Task: estimate the PET-OMAD-S (machine-learned potential) result for AlAsBiGa (R3m, No. 160).
Answer: volume 27.2 Å³/atom